Simulation summary

TM gives cubic Mn3Si [No. 221] a formation energy of -0.34 eV per atom. Experiment gives Mn3Si (Fm-3m) a formation enthalpy of -114 kJ/mol, or -0.295 eV/atom (298 K). LDA predicts that orthorhombic Hg6Se4TeS [No. 21] has a formation energy of -0.23 eV per atom.